DFT results

Si(111), with one H on each top Si atom, O atom (in Cl2HMoO2; bonded to Mo, and to 2 Si of the surface) of reacted MoO2Cl2 (split into Cl2MoO (on H and Si) and O (on Si)), coverage 0.87 per nm² / PBEsol ΔSCF on r²SCAN+rVV10 geometries (remark: its lab check passed, but had no case like this; other products may be lower) / O 1s core ionization energy (relative to the vacuum level of the surface with no adsorbate, calibrated using one experimental peak) 536.62 eV
initially clean monoclinic ZrO2(-111) with 10.5 HF per nm² adsorbed, 1.33 nm² slab cell / r²SCAN+rVV10 (remark: a rebuilt layer, which a real surface needn't reach) / initial mean Bader charge on lifted surface Zr with 5 bonds to added F 2.65 e / ⟨q_Bader⟩ after modification, lifted surface Zr bonded to 5 added F 2.80 e / ⟨d(Zr–O)⟩ before modification (unbroken back bonds, lifted surface Zr bound to 5 added F) 2.281 Å / average post-modification Zr–O bond distance over the unbroken backbonds of lifted surface Zr coordinated to 5 added F 2.140 Å
gallium phosphide (GaP), Si_P defect, -1 charge state, 1 × 10²⁰ defects per cm³, excluding phonon scattering by free carriers / PBEsol (partly with r²SCAN force constants) + T-matrix and Boltzmann transport (remark: the same calculation in r2SCAN missed its lab check on dopants that give free carriers; the defect's scattering is probably a little low) / phonon thermal conductivity at 300 K with defect-induced force-constant changes but no mass difference 79.7 W m⁻¹ K⁻¹
α-cristobalite SiO2(101) with 4.9 single silanols per nm², Ga atom (in Cl3GaHHfO2; bonded to 2 O, and to 2 O of the surface) of the adsorbed product of the step Ga-O-H* + HfCl4 → Ga-O-HfCl3* + HCl (earlier: GaMe3 binds at O-H and loses Me as CH4, then H2O replaces the grafted group's Me with OH, releasing CH4 (twice)), coverage 0.61 per nm² / HSE06 ΔSCF on r²SCAN+rVV10 geometries (remark: not checked against measurements; the product may have lower forms) / Ga 2p3/2 BE shift vs. Ga with 3 C neighbors in gaseous Me3Ga 0.95 eV
amorphous indium zinc oxide with an atomic In:Zn ratio of 1:2, O atom (bonded to 4 Zn at 1.95 to 2.11 Å), pristine structure from quench run 1 / DFT-r2SCAN (remark: such values missed their lab check; a learned potential made the glass) / NQCC C_Q for ¹⁷O 3.11 MHz / asymmetry parameter η of the electric field gradient tensor 0.43
polar orthorhombic (Pca21) Hf0.5Zr0.5O2 with Ba on 6.25% of the cation sites and compensating vacancies on 3.12% of the O sites, ε_biax = -2%, (001) film, one Hf15Zr15Ba2O62 SQS, monodomain, axes: 1 long, 3 along P (P = 0 in fluorite) / r²SCAN+rVV10 (remark: not checked against measurements) / C11 410 GPa / C22 329 GPa / C33 359 GPa / C23 125 GPa / C13 128 GPa / C12 172 GPa
oxygen atom bound to the bare tungsten(110) surface, surface coverage 0.88 /nm² / r²SCAN+rVV10 / d_min(O_ads-W_surf) 2.05 Å
the gas-phase dissociative ionization e⁻ + Si(nPr)F2 → SiF2⁺ + nPr + 2 e⁻ / PBE0-D3(BJ)//ωB97X-D3(BJ) (remark: not checked against measurements) / thermochemical threshold at 0 K 12.38 eV
gaseous SnF4(CO)⁺, doublet, in loosely held pieces, cation of: carbonyltetrafluorotin / ωB97X-D3(BJ) (remark: DFT may falsely share the charge between the ion's pieces) / charge on the Sn atom from Hirshfeld population analysis (HPA) 1.14 e / minimum Hirshfeld charge on a single F atom -0.19 e / most positive F net atomic charge by Hirshfeld partitioning -0.02 e / Hirshfeld spin density on Sn 0.02 / minimum stockholder (Hirshfeld) spin population at an individual F atom 0.00 / maximum Hirshfeld spin population ρ_s(F) 0.25
C [Fd-3m], interstitial Cu / DFT-r2SCAN (remark: the spin is unsure; a lower state may be missing) / no. of unpaired electrons for defect charge +1 0.0 / no. of unpaired electrons for defect charge 0 1 / no. of unpaired electrons for defect charge -2 1 / local magnetic moment on the Cu atom in charge state 0, within its PAW sphere 0.14 μ_B / local magnetic moment on the Cu atom in charge state -2, within its PAW sphere 0.14 μ_B
fluorosilicate glass (SiOF) with 7% F (modelled as Si36F8O68), reaction Si-O + H2 → Si-H + H-O of one molecule with one Si-O bond, at one 1.62 Å bond picked for a low transition state, with the attacked Si bonded to 1 F and 3 O, and the leaving O to 2 Si at an angle of 122° to the bond / transition-state theory on r²SCAN+rVV10 (remark: not checked against measurements; the glass is a bond-switching model; no tunnelling or back reaction) / base-10 logarithm of the ZPE-inclusive rate prefactor in s⁻¹ at 25 °C 10.2 / log10 of the first-order rate constant in s⁻¹ at 400 °C for a molecule adjacent to the bond -7.2 / log10 of the rate in s⁻¹, normalized per bond, at the equilibrium gas loading for 1 bar and 400 °C -10.8 / base-10 logarithm of the ZPE-inclusive rate prefactor in s⁻¹ at 400 °C 10.1 / log10 of the first-order rate constant in s⁻¹ at 900 °C for a molecule adjacent to the bond 0.0 / log10 of the rate in s⁻¹, normalized per bond, at the equilibrium gas loading for 1 bar and 900 °C -3.4
orthorhombic Pca2_1 HfO2 doped with Si on 6.25% of the cation sites, with uncompensated vacancies on 3.12% of the O sites, stress-free boundary conditions, one quasirandom Hf30Si2O62 simulation cell, whole-cell polarization switching that swaps polar and spacer layers / DFT-PBEsol (remark: the same calculation in r2SCAN+rVV10 missed its lab check; real films switch at far lower fields) / intrinsic coercive field from the maximum slope of the switching path, forward 18.9 MV/cm / intrinsic coercive field from the maximum slope of the switching path, backward 5.8 MV/cm